First-principles data

amorphous Ga-Zn-O with Ga:Zn = 5:1, Ga atom (bonded to 4 O; 1.81 Å from the defect) at an O vacancy (charge +2; the missing O was bonded to 2 Ga and 1 Zn; nearest metals Ga at 1.8 Å, Zn at 2.4 Å, Ga at 2.5 Å, Ga at 3.2 Å and Ga at 3.5 Å) / HSE06 on r2SCAN geometries (remark: such values missed their lab check; a learned potential made the glass) / quadrupole coupling C_Q of ⁷¹Ga: -28.9 MHz
RuSi (Pm-3m, No. 221), Agᵢ defect / RPBE on r2SCAN geometries (remark: not checked against measurements; it pushes an atom of Si off its site) / solution energy (against bulk Ag): 7.62 eV
As₂Se₃ with an amorphous structure, one NO molecule / r2SCAN on r2SCAN+rVV10 geometries (remark: not checked against measurements; a learned potential made the glass; the search can miss sites where the gas takes an electron or reacts; in some cells a lower path may be missing, or what the saddle joins is unconfirmed, or the gas is partly an ion, which semilocal DFT favours, or the gas only turns or shifts at the saddle, or the barrier is only a lower bound for its path) / barrier to permeation (highest point of the easiest path through the glass, relative to the free gas, median over 5 cells): 0.70 eV / barrier to diffusion (highest point of the easiest path through the glass, relative to the lowest site, median over 5 cells): 0.79 eV
a-InGaZnO (In:Ga:Zn = 2:1:3), O atom (bonded to 2 In, 1 Ga and 1 Zn; 2.95 Å from the defect) at interstitial H (charge +1; as a hydroxyl; nearest metals Zn at 2.3 Å, Ga at 2.5 Å, Ga at 2.6 Å, In at 2.6 Å and In at 2.9 Å) / LAK on r2SCAN geometries (remark: such values missed their lab check; a learned potential made the glass) / quadrupole coupling C_Q of ¹⁷O: 0.97 MHz
gaseous PCl2, name: phosphorus dichloride / G0W0@ωB97X-D3(BJ)//ωB97X-D3(BJ) (remark: not checked against measurements) / binding energy of occupied level 7 (counted from the highest, with levels of like energy grouped): 14.0 eV / binding energy of occupied level 8 (counted from the highest, with levels of like energy grouped): 15.1 eV / binding energy of occupied level 9 (counted from the highest, with levels of like energy grouped): 18.9 eV / binding energy of occupied level 10 (counted from the highest, with levels of like energy grouped): 19.8 eV / binding energy of occupied level 11 (counted from the highest, with levels of like energy grouped): 25.7 eV / binding energy of occupied level 12 (counted from the highest, with levels of like energy grouped): 27.0 eV
bare GaN(10-10), O atom (in C6O5W; bonded to C, and to Ga of the surface; O-C 1.19 Å, O-surface Ga 2.14 Å) of reacted W(CO)6 (split into C6O5W (on Ga and N) and O (on Ga)), coverage 1.01 per nm² / r2SCAN ΔSCF on r2SCAN+rVV10 geometries (remark: its lab check passed, but had no case like this; other products may be lower) / core-level O 1s binding energy (from the vacuum level of the adsorbate-free surface, calibrated to one measured line): 537.83 eV
monoclinic ZrO2 (P21/c), Ga on Zr's site next to Sr on Zr's site, charge -3, atom: Sr with 7 O at 2.30 to 2.54 Å, part of the defect / PBEsol ΔSCF on r2SCAN geometries (remark: such values missed their lab check, which had only other elements) / core-level Sr 3d binding-energy shift (relative to Sr on Zr's site at charge -2): 0.13 eV
hydrogen interstitial (H_i) in a-In-Ga-Zn-O with In:Ga:Zn = 1:1:2, 162-atom sample no. 1 / DD-PBE0 (remark: a learned potential made the glass; not checked against measurements) / transition level below conduction band (+1/-1, between each charge's most stable site, counting only the hydride at -1): -0.48 eV / transition level below conduction band (+1/-1, between each charge's most stable site): -0.15 eV
NiSi₂ (Fm-3m, No. 225), Ruᵢ defect / r2SCAN meta-GGA (remark: not checked against measurements; it pushes an atom of Ni off its site) / solution energy (against bulk Ru): 0.19 eV
O vacancy in the vicinity of the a-SiO₂/a-Al₂O₃ interface, 5.2 Å into the amorphous Al2O3 from interface 1, total charge 0, reaction: among the atoms of the O vacancy + H2, a step that breaks Al-O, Al-H, Al-H, Al-O, Al-H and Al-O and forms Al-O, Al-O, Al-O and Al-H / RPBE (remark: one path at one site in one model; the products have a lower arrangement; the end differs between HSE06 and r2SCAN; not checked against measurements) / energy of the final state relative to the neutral site alone and H2 in the gas: -0.24 eV
N₂O* → NO* + N* on Rh(111) with 2.5 Me-amd per nm², 1.57 nm² cell, Me-amd: N,N'-dimethylacetamidinate / rev-vdW-DF2 (remark: not checked against measurements) / reaction energy (each species adsorbed separately): -1.86 eV
HfO₂ (Pca2₁, No. 29), nearest-neighbor Sc(Hf)–Zr(Hf) pair, charge 0, spin 1/2, about C1 symmetry, nucleus: O with 1 Zr at 2.02 Å, 1 Hf at 2.10 Å and 1 Sc at 2.16 Å, 2.69 Å from the atom with the most spin / r2SCAN on HSE06 geometries (remark: the electron may be partly the host's own; in a test radical the isotropic part was over 25% off the all-electron value) / isotropic ¹⁷O hyperfine coupling a: -8.16 MHz / axial ¹⁷O hyperfine coupling b (A∥ = a + 2b): -9.34 MHz
aqueous oxidation of the Si-H bond of Si-H at a corner of a ten-atom cage cut from silicon and capped with H, as on a (111) face (a cluster model of silicon) by peracetic acid with HF, 3 further explicit waters, etchant at 1 mol/L, its parts already together, one-step oxidation / ωB97M-V/SMD//B3LYP-D4 (remark: this method missed its lab check; the change with temperature is unreliable) / Gibbs energy barrier at 80 °C (largest rise from the reactants or any minimum reached first): 144.9 kJ/mol / log10 of the Eyring rate per bond in s⁻¹ (80 °C, 1 mol/L of preassociated etchant): -8.6
Q³ α-cristobalite SiO₂(101) surface (4.9 SiOH nm⁻²), band of the rock of CH2 bonded to C and O (the highest in wavenumber of 3 such; one mode per cell) at the reacting site after the step O-HfCl3* + glycol → O-HfCl2(OCH2CH2OH)* + HCl (earlier: HfCl4 binds at O-H and loses Cl as HCl), 1.6 nm² cell / DFT (PBEsol) (remark: not checked against measurements; another conformer than in r2SCAN+rVV10; the product may have lower forms; rough, from few k-points) / infrared intensity (per cell, summed over both in-plane directions): 130 km/mol
Int2 of Ga-N bond oxidation by Br₂(aq) in GaCl₂(H₂O)-NH₂, a cluster model of GaN, 3 further explicit waters, etchant at 1 mol/L, multistep oxidation; at this point: with the bond whole and no new group other than water on the metal after the oxidant has split / B3LYP-D4/C-PCM / Ga-N distance (bond to the leaving group): 2.130 Å
amorphous In-Zn-O with In:Zn = 5:1, O atom (bonded to 3 In and 1 Zn; 3.67 Å from the defect) at an O vacancy holding one H (charge -1; as H on metal; the missing O was bonded to 3 In; nearest metals In at 1.7 Å, In at 2.0 Å, In at 2.3 Å, In at 2.9 Å and Zn at 3.4 Å) / HSE06 on r2SCAN geometries (remark: such values missed their lab check; a learned potential made the glass; the structure isn't a minimum in HSE06; it may ionize in a larger cell; metals trap two of the electrons, and in HSE06 such forms are almost never as stable as charge +1; the sign means little, as η is near 1) / quadrupole coupling C_Q of ¹⁷O: -2.22 MHz
clean Ti(0001), surface Ti atom (bonded to H and 9 Ti; level with the adsorbate-free surface's top heavy atom; one of 2 alike) beside reacted EtSH (split into C2H5S (on Ti) and H (on Ti)), coverage 0.84 per nm² / RPBE ΔSCF on r2SCAN+rVV10 geometries (remark: its lab check passed, but had no case like this; other products may be lower) / core-level Ti 2p3/2 binding energy (from the Fermi level, calibrated to one measured line): 453.66 eV / core-level Ti 2p3/2 binding-energy shift (relative to the substrate's own line): -0.07 eV
hydroxylated α-Al₂O₃(0001) surface with 15.3 nm⁻² of bridging OH, reaction O-H* + Ta(NtBu)(NMe2)3 → O-Ta(NtBu)(NMe2)2* + HNMe2 (first ligand exchange), 1.37 nm² cell / rev-vdW-DF2//r2SCAN+rVV10 (remark: r2SCAN+rVV10 missed its lab check on barriers; a lower path may exist) / activation barrier (from the adsorbed state): 0.69 eV / transition-state energy (relative to the separated reactants): -0.24 eV / reverse barrier (from the adsorbed products): 0.04 eV
Ti/Co(0001) (single adatom, 1.5% biaxial tensile strain) / RPBE / distance to the nearest Co atom (at the easiest hop's saddle): 2.25 Å / height above the clean surface's outermost atom (at the easiest hop's saddle): 1.75 Å / Bader charge (at the easiest hop's saddle): 0.92 e / magnitude of its Hirshfeld spin moment (at the easiest hop's saddle): 1.27 μB
CH₃NH₂(ads) → CH₃(ads) + NH₂(ads) on ScSi(010) (Sc/Si termination, cell axes c < a < b) / r2SCAN+rVV10//rev-vdW-DF2 (remark: not checked against measurements) / reaction energy (each species adsorbed separately): -1.24 eV
amorphous Ga-Zn-O with Ga:Zn = 1:2, O atom (neighbours Ga at 1.86 Å (which has 4 O), Zn at 1.93 Å (4 O), Zn at 2.10 Å (4 O), Ga at 2.14 Å (3 O); 2.77 Å from the defect) at an O vacancy holding one H (charge -1; as H on metal; the missing O was bonded to 3 Ga; nearest metals Ga at 1.5 Å, Ga at 1.9 Å, Ga at 2.0 Å, Zn at 2.5 Å and Zn at 3.4 Å) / r2SCAN ΔSCF (remark: not checked against measurements; a learned potential made the glass; it may ionize in a larger cell; metals trap two of the electrons, and in HSE06 such forms are almost never as stable as charge +1; without the cell's charged background, about 0.2 eV higher per unit of positive charge) / core-level O 1s binding-energy shift (relative to its element's mean in the defect-free film): -0.40 eV
dissociation of one (CH₃)₃CN ligand from adsorbed Mo((CH₃)₃CN)2(N(CH₃)₂)2, giving Mo((CH₃)₃CN)(N(CH₃)₂)2* and (CH₃)₃CN*, on Mo(321) at a CH₃ precoverage of 5.4 nm⁻², 1.67 nm² cell / RPBE//rev-vdW-DF2 (remark: the layer rearranges into a higher form than its reference, and a lower one may exist; an adsorbed state may be short-lived; the barrier may be far too high, as the path may not begin at the reactant's lowest pose; the search may have missed a lower arrangement of the layer; no saddle was found on the path; the reactant is unbound in this method, so this means little) / energy of the proposed path's top above the adsorbed reactant: 1.12 eV
SiMe3(NMe2) adsorbed on bare Ge(111), with adatoms and rest atoms (2×2), coverage 0.60 per nm², intact / rev-vdW-DF2//r2SCAN+rVV10 (remark: the same calculation in r2SCAN+rVV10 missed its lab check) / adsorption energy (negative if bound): -0.82 eV
the reaction MoO(OH)Cl2* + H* → MoOCl2* + H2O* on Si-terminated Mo5Si3(110) / harmonic transition-state theory on RPBE//rev-vdW-DF2 (remark: a bond is so stretched that an adsorbate may be little more than its pieces; close to its periodic image, so may depend on the cell's size; the barrier may be far too high, as the path may not begin at the reactant's lowest pose; only an estimate, as no saddle converged) / log10 of the forward rate constant in s⁻¹ (200 °C, per site at unit coverages): -8.7 / log10 of the forward rate constant in s⁻¹ (300 °C, per site at unit coverages): -4.9 / log10 of the forward rate constant in s⁻¹ (400 °C, per site at unit coverages): -2.3
I-doped ZnSe (F-43m, 6.25% of Se sites substituted, 1.4×10²¹ cm⁻³), periodic array of neutral dopants, at the undoped r2SCAN lattice, no spin-orbit coupling / TASK on r2SCAN geometries (remark: not checked against measurements) / calculated band gap of the undoped host: 2.808 eV
clean Cu(111), surface Cu atom (bonded to 9 Cu, and to W of the adsorbate; 0.1 Å below the adsorbate-free surface's top heavy atom) beside reacted WO2Cl2 (split into ClO2W (on Cu) and Cl (on Cu)), coverage 1.14 per nm² / r2SCAN on r2SCAN+rVV10 geometries (remark: other products may be lower) / Bader charge of Cu (ground state): -0.20 e / Bader charge of Cu (with the core hole, counting its charge): 0.29 e
anatase (TiO₂), Mn(Ti) defect, charge -2, spin 5/2, about D2d symmetry / PBEsol on HSE06 geometries / net spin on all the Mn atoms: 4.25 electrons / net spin on all the O atoms: 0.33 electrons / net spin on all the Ti atoms: 0.42 electrons
interfacial In dangling bond backed by two As and one O, with H added, in Al₂O₃ on In-terminated InAs(001), 0.5 Å into the InAs from interface 2, the lower cation-terminated (001) face of InAs against Al2O3 / r2SCAN meta-GGA (remark: one site in one model; a nearby site is lower; a lower state of another sort isn't counted; a lower structure may be missing; not checked against measurements) / binding energy (positive if bound) relative to interstitial H 7.0 Å into the InAs (Fermi level at the VBM of InAs): 0 eV / binding energy (positive if bound) relative to interstitial H 7.0 Å into the InAs (Fermi level at mid-gap of InAs): 0 eV / binding energy (positive if bound) relative to interstitial H 7.0 Å into the InAs (Fermi level at the CBM of InAs): 0 eV
shorted capacitor with a tetragonal PbTiO₃ (001) ferroelectric layer (P4mm) on SrRuO₃(001) with SrO termination and under Ir(001), 17 cation planes thick, ending in TiO2, cubic perovskite SrRuO3 and fcc Ir strained to fit the film, abrupt single-domain model, polarized away from the top interface, reached by spontaneous reversal from the opposite polarity / r2SCAN+rVV10 (remark: not checked against measurements; carriers spilled into the film in r2SCAN+rVV10, so barriers and fields reflect a pinned band edge, not the interface) / out-of-plane zero-field polarization of the structure in the film's middle: 76.2 μC/cm² / electric displacement field in the film's middle: 74.7 μC/cm²
the aqueous cleavage of the Si-N bond of Si(NH2)(OH)2-NH2 (a cluster model of silicon nitride) by HF2⁻ with NH4⁺, 3 further explicit waters, etchant at 1 mol/L, its parts already together, associative path / r2SCAN-D4/SMD//B3LYP-D4 (remark: this method missed its lab check) / Gibbs energy of the reactant complex relative to the separated reactants (25 °C): -11.8 kJ/mol / Gibbs energy of the first transition state relative to the separated reactants (Si-F forms, 25 °C): 10.6 kJ/mol / Gibbs energy of the intermediate relative to the separated reactants (adduct, 25 °C): -43.9 kJ/mol / Gibbs energy of the second transition state relative to the separated reactants (Si-N breaks, 25 °C): -29.0 kJ/mol / Gibbs energy of the product complex relative to the separated reactants (25 °C): -56.9 kJ/mol
reaction Ni(acac)2* → Ni(acac)* + acac* on Al/Ni-terminated NiAl(110) precovered with 7.3 CH3 per nm², 1.64 nm² cell, acac: acetylacetonate / rev-vdW-DF2 (remark: the layer rearranges into a higher form than its reference, and a lower one may exist; getting through the layer probably has a higher barrier; DFT didn't follow the whole path) / Ni-O distance in the transition state (breaking bond): 2.07 Å / magnitude of the transition state's imaginary frequency (rigid slab): 64 cm-1 / net Bader charge on the adsorbate in the transition state: -1.19 e / zero-point correction to the forward barrier: -0.08 eV
wurtzite AlN, nearest-neighbor Be(Al)–Vac(N) pair, charge -1, spin 1/2, about Cs symmetry, nucleus: N with 4 Al at 1.88 to 1.91 Å, 1.91 Å from the atom with the most spin, mean of 2 alike / HSE06 hybrid DFT / principal ¹⁴N hyperfine value (smallest in size): 13.9 MHz / principal ¹⁴N hyperfine value (middle in size): 14.1 MHz / principal ¹⁴N hyperfine value (largest in size): 17.6 MHz / core-polarization part of the isotropic ¹⁴N hyperfine coupling: -0.82 MHz